Simulation summary

trigonal NaSnGaF₆ (space group P3) was studied in rVV10, where its volume equals 13.5 Å³/atom.
Within HSE12s, Ti2SiGe (space group Pm) is found to have a volume of 15.1 Å³/atom.